{"compound": "GeSb2Se4", "space_group": "R3m", "system": "Cl substituting for Se (next to 3 Sb), 1 in 16", "method": "rev-vdW-DF2", "substitutional energy [eV]": -0.1}
{"compound": "triclinic HfTi5N6", "space_group": "P-1, #2", "system": "substitutional O on the N site (next to 2 Hf and 4 Ti), 1/12 substitution", "method": "DFT (PBEsol)", "substitutional energy [eV]": -1.4}
{"compound": "trigonal Ge7Si5", "space_group": "P3m1, #156", "system": "substitutional B on the Si site (site 1 of 5), 1/15 substitution", "method": "r2SCAN meta-GGA", "remark": "doubtful", "substitutional energy [eV]": 0.8}
{"compound": "Ga3AlN3P", "space_group": "P3m1", "system": "Cd substituting for Ga (site 3 of 3), 1 in 12", "method": "DFT-LDA", "remark": "doubtful: it includes the strain energy of another functional's geometry", "substitutional energy [eV]": 1.2}
{"compound": "orthorhombic Sr2SnS4", "space_group": "Ama2, #40", "system": "substitutional Pb on the Sn site, 1/4 substitution", "method": "TPSS", "remark": "doubtful: it includes the strain energy of another functional's geometry", "substitutional energy [eV]": 1.4}
{"compound": "bcc molybdenum", "system": "substitutional Pb, 1/32 substitution", "method": "r2SCAN meta-GGA", "remark": "doubtful", "substitutional energy [eV]": 2.0}
{"compound": "hexagonal CuBi", "space_group": "P6_3/mmc, #194", "system": "substitutional Sb on the Bi site, 1/16 substitution", "method": "DFT (PBE)", "remark": "doubtful: it includes the strain energy of another functional's geometry", "substitutional energy [eV]": -0.1}
{"compound": "2H-MoTe2", "space_group": "P63/mmc", "system": "Fe substituting for Mo, 1 in 8", "method": "DFT-LDA", "substitutional energy [eV]": 1.5}
{"compound": "cubic Hf4CN3", "space_group": "Pm-3m, #221", "system": "substitutional O on the N site, 1/12 substitution", "method": "DFT (PBE)", "substitutional energy [eV]": -1.2}
{"compound": "rhombohedral InAlSb2", "space_group": "R3m, #160", "system": "substitutional Ge on the Al site, 1/7 substitution", "method": "SevenNet-0+D3(BJ) (machine-learned potential)", "substitutional energy [eV]": 0.6}
{"compound": "InGaSeTe", "space_group": "R3m", "system": "I substituting for Te, 1 in 7", "method": "MACE-MPA-0 (machine-learned potential)", "remark": "doubtful: it includes the strain energy of another functional's geometry", "substitutional energy [eV]": -0.1}
{"compound": "trigonal InAlN2", "space_group": "P3m1, #156", "system": "substitutional Si on the N site (next to 3 Al and 1 In), 1/18 substitution", "method": "MACE-MPA-0+D3(BJ) (machine-learned potential)", "substitutional energy [eV]": 3.7}
{"compound": "tetragonal KIn4", "space_group": "I4/mmm, #139", "system": "substitutional Cs on the K site, 1/5 substitution", "method": "r2SCAN meta-GGA", "remark": "doubtful: it includes the strain energy of another functional's geometry", "substitutional energy [eV]": 0.1}
{"compound": "Mo6IrAu", "space_group": "Pm-3", "system": "Li substituting for Au, 1 in 4", "method": "r2SCAN+D3(BJ)-ATM", "substitutional energy [eV]": 0.3}
{"compound": "triclinic HfZr5N6", "space_group": "P-1, #2", "system": "substitutional Sc on the Zr site (site 2 of 3), 1/10 substitution", "method": "DFT (PBE)", "remark": "doubtful: it includes the strain energy of another functional's geometry", "substitutional energy [eV]": -0.6}
{"compound": "trigonal W2S3Te", "space_group": "P3m1, #156", "system": "substitutional As on the S site (site 3 of 3), 1/12 substitution", "method": "PET-OMAD-S (machine-learned potential)", "remark": "doubtful: it includes the strain energy of another functional's geometry", "substitutional energy [eV]": 1.4}
{"compound": "orthorhombic boron phosphide", "space_group": "Imm2, #44", "system": "substitutional Sn on the P site, -1.2% biaxial strain in the (110) plane, 1/16 doping", "method": "DFT (PBE)", "remark": "doubtful", "substitutional energy [eV]": 3.8}
{"compound": "PtIn2", "space_group": "Fm-3m", "system": "Bi substituting for In, 1 in 16", "method": "PET-OMat-S (machine-learned potential)", "substitutional energy [eV]": 0.6}
{"compound": "rhombohedral InGaO3", "space_group": "R32, #155", "system": "substitutional Sn on the In site, 1/8 substitution", "method": "WC", "remark": "doubtful: it includes the strain energy of another functional's geometry", "substitutional energy [eV]": 0.5}
{"compound": "Pt5InP", "space_group": "P4/mmm", "system": "Ge substituting for P, 1 in 4", "method": "revPBE", "remark": "doubtful: it includes the strain energy of another functional's geometry", "substitutional energy [eV]": 0.4}
{"compound": "tetragonal TaNbAl6", "space_group": "P4/mmm, #123", "system": "substitutional W on the Nb site, 1/4 substitution", "method": "r2SCAN+rVV10", "remark": "doubtful: it includes the strain energy of another functional's geometry", "substitutional energy [eV]": 1.3}
{"compound": "GeSi3", "space_group": "P3m1", "system": "P substituting for Si (next to 1 Ge and 3 Si), 1 in 27", "method": "r2SCAN meta-GGA", "remark": "doubtful", "substitutional energy [eV]": 0.4}
{"compound": "Li7Pb2", "space_group": "Cmmm", "system": "Cd substituting for Pb (next to 13 Li and 1 Pb), 1 in 8", "method": "DFT (PBE)", "remark": "doubtful", "substitutional energy [eV]": 0.5}
{"compound": "orthorhombic Mg3SSe2", "space_group": "Imm2, #44", "system": "substitutional Al on the Mg site (next to 1 S and 3 Se), 1/15 substitution", "method": "DFT (PBEsol)", "substitutional energy [eV]": 2.0}